Computed values

[r2SCAN] (001) fcc palladium surface, 17.6 Å film: mean density of states in a window of roughly ±0.2 eV centred on E_F = 2.011 states/eV per atom
[MACE-MPA-0 (machine-learned potential)] Al2AsSb (R3m), neutral H interstitial, 28-atom cell, from the pure elements: defect formation energy = 0.8 eV
[PBE] (100) VNb surface (Cmmm, No. 65), 6.4 Å film: surface energy σ = 2.4 J/m^2
[r2SCAN+SOC] LaSH (P4/nmm), (100) surface, 4.1 Å film: ionization potential = 5.6 eV
[vdW-DF-cx] GaAlIn4Y4N10 (P2/m, No. 10) (remark: doubtful: it includes the strain energy of another functional's geometry): alloy formation enthalpy from the R-3m parent compounds Y2In2AlN5 and Y2In2GaN5 = -0.288 meV/atom
[PBEsol] SnGeSi6O16 (C2, No. 5), V_O^{0} defect (site 4 of 8), 24-atom cell, from the pure elements: defect formation energy = 3.4 eV
[LDA] (100) orthorhombic NiTiSi surface (Pnma, No. 62), 9.2 Å film: mean density of states in a window of roughly ±0.2 eV centred on E_F = 0.703 states/eV per atom
[PBE] (11-20) ZrHfC2 surface (R-3m, No. 166), 5.0 Å film: mean density of states in a window of roughly ±0.2 eV centred on E_F = 0.489 states/eV per atom